Computed values

PET-MAD-S 1.6 (machine-learned potential) run on In4HgSeTe2 [P2/m, #10], at 1 GPa finished: lowest optical-branch frequency at the BZ center (negative for an imaginary mode) = 35.05 1/cm
GGA-PBEsol run on BaAlAu2Ga [I-4m2] finished: electrical resistivity at 300 K = 30.2 micro-ohm cm
DFT-LDA run on HgCdSSe [Pmm2, #25] finished: mean atomic volume = 25.8 Å3/atom
HSE06 hybrid DFT run on ordered GaSb0.5P0.5 [P-4m2, #115] finished: mean atomic volume = 24.4 Å3/atom
r2SCAN meta-GGA run on AuGeAs2 [C2/m], at 5 GPa finished: density of states N(E) averaged over approximately EF ± 0.2 eV = 0.314 states/eV per atom, ⟨vF⟩ = 9.696 10⁵ m/s
evGW@r2SCAN run on Bi2SeO6 [Ccce, #68] finished: calculated Eg = 3.89 eV
r2SCAN meta-GGA run on copper silicide (Cu4Si) [I4/m, #87], +1.5% uniaxial strain along [001] finished: mean strain normal to the load axis = -0.535 %
HISS run on BeZn4S4Te [R3m, #160], -3.6% uniaxial strain along [11-20], other dimensions held finished: calculated lowest direct bandgap = 1.374 eV, total energy per atom referenced to zero strain = 10.73 meV atom⁻¹, uniaxial normal stress (compression negative) = -4.893 GPa